Simulation summary

Crystal, Symmetry, System, Functional, Remark, Magnetization M [μB/atom]
NbN, -, "(11-20)-oriented film, about 7 Å thick, with V for the outermost Nb", DFT-PBEsol, -, 0.3
CePd2Ga2, P4/nmm, "(100) surface, 8.4 Å film", DFT-PBEsol, -, 0.1
ordered Mo0.5W0.5MnCo2P2, Pm, -, DFT-r2SCAN, -, 0.8
ReLi2Cl6, R-3, "2D form, 1 layer", PBE+D3(BJ), -, 0.3
NiSi2, -, "(111)-oriented film, about 9 Å thick, with Mo for the outermost Si", DFT-PBE, -, 0.5
VHfTi2O8, Pm, -, HSEsol, -, 0.1
FeCl2, P42/mnm, "(100) face, 14.9 Å film", DFT-PBE, not the ground state, 1.3
PdRh, -, "(110)-oriented film, about 8 Å thick ({100} on the underlying cubic axes), with Fe for the outermost Pd", WC, -, 1.1